First-principles data

[DFT-PBEsol] Fe3Sn (0001) surface [P63/mmc], 8.5 Å thick (remark: doubtful): DOS near E_F (about ±0.2 eV) = 0.839 states/eV per atom
[DFT-PBE] RuNiAl2 (110) surface [P4/mmm], 4.2 Å thick: DOS near E_F (about ±0.2 eV) = 0.838 states/eV per atom